Simulation summary

compound & case & functional & remark & result \\
\hline
MoOCl$_{4}$ adsorbed on Si-CH$_{3}$-terminated a-SiO$_{2}$ (4.1 Si-CH$_{3}$ nm⁻²) & non-dissociative adsorption, θ = 0.69 nm⁻² & RPA@PBEsol//r2SCAN+rVV10 & not checked against measurements; one small patch, and a learned potential made the glass & adsorbate binding energy E$_{b}$ (more negative = stronger binding) -0.43 eV \\
Ru(EtCp)2 adsorbed on hydroxylated bixbyite Y2O3(111), with 3.1 bridging OH per nm² & non-dissociative adsorption, θ = 0.52 nm⁻² & r2SCAN+rVV10 & not checked against measurements & adsorbate binding energy E$_{b}$ (more negative = stronger binding) -1.19 eV \\
SiH$_{4}$ adsorbed on fluorinated α-Al$_{2}$O$_{3}$(0001) with 5.1 terminal F and 5.1 bridging F per nm² & non-dissociative adsorption, θ = 0.73 nm⁻² & rev-vdW-DF2//r2SCAN+rVV10 & not checked against measurements & adsorbate binding energy E$_{b}$ (more negative = stronger binding) -0.25 eV \\
1,2,4-triazole adsorbed on Si(100)-(2×1), with one Cl on each dimer atom & non-dissociative adsorption, θ = 0.85 nm⁻² & HSE06-D3//r2SCAN+rVV10 & not checked against measurements & adsorbate binding energy E$_{b}$ (more negative = stronger binding) -0.28 eV \\
AlCl3 adsorbed at the bare (-111) face of monoclinic ZrO2 & non-dissociative adsorption, θ = 0.75 nm⁻² & HSE06-D3//r2SCAN+rVV10 & not checked against measurements; counts from the monomer, though the vapour can be largely dimers; at best metastable, as a reacted form is lower in r2SCAN+rVV10 & adsorbate binding energy E$_{b}$ (more negative = stronger binding) -3.73 eV \\
WCl$_{5}$ on beta-Si$_{3}$N$_{4}$ (0001) having 6.0 NH$_{2}$/nm² plus 6.0 NH/nm² & non-dissociative adsorption, θ = 0.67 nm⁻² & HSE06-D3//r2SCAN+rVV10 & not checked against measurements & adsorbate binding energy E$_{b}$ (more negative = stronger binding) -1.82 eV \\
Ir(MeCp)(cod) adsorbed on Ir(111) precovered with 5.6 NH per nm² & 1.61 nm² cell, cod: 1,5-cyclooctadiene & optB88-vdW//rev-vdW-DF2 & the same calculation in rev-vdW-DF2 missed its lab check on clean surfaces; the layer has a lower arrangement that the search missed; the search may have missed a lower arrangement of the layer & adsorption energy ΔE$_{ads}$ (exothermic negative) -1.30 eV \\
HfI$_{4}$(ads) on clean Ru(0001) & non-dissociative adsorption, θ = 0.99 nm⁻² & vdW-DF2 & the same calculation in r2SCAN+rVV10 missed its lab check; partly dissociated, with a bond stretched by over 18% & adsorbate binding energy E$_{b}$ (more negative = stronger binding) -2.79 eV \\
SiHCl3 adsorbed on Si-terminated TiSi(210) (axes b < c < a) & - & r2SCAN+rVV10//rev-vdW-DF2 & the same calculation in rev-vdW-DF2 missed its lab check; some starts fell apart, so it may be short-lived & adsorption energy ΔE$_{ads}$ (exothermic negative) -1.39 eV; formation energy w.r.t. HCl(g) + SiH$_{4}$(g) + H$_{2}$(g) -3.93 eV \\
CF$_{4}$ adsorption complex on hydroxylated wz-ZnO(10$\bar{1}$0) (3.0 terminal OH/nm², 3.0 bridging OH/nm², 3.0 H$_{2}$O/nm²) & non-dissociative adsorption, θ = 0.75 nm⁻² & RPBE-D3//r2SCAN+rVV10 & not checked against measurements & adsorbate binding energy E$_{b}$ (more negative = stronger binding) -0.17 eV \\
CH2NH adsorbed on Si-terminated ZrSi2(021) (axes c < a < b) & - & r2SCAN+rVV10//rev-vdW-DF2 & the same calculation in rev-vdW-DF2 missed its lab check & adsorption energy ΔE$_{ads}$ (exothermic negative) -2.15 eV; formation energy w.r.t. CH$_{4}$(g) + NH$_{3}$(g) + H$_{2}$(g) 0.54 eV \\
OH adsorbate on the (110) face of chlorinated rutile TiO$_{2}$, 2.6 terminal Cl/nm² and 2.6 bridging Cl/nm² & non-dissociative adsorption, θ = 0.87 nm⁻² & rev-vdW-DF2//r2SCAN+rVV10 & not checked against measurements; depends on the slab's thickness; a bond of the surface opens & adsorbate binding energy E$_{b}$ (more negative = stronger binding) -2.53 eV \\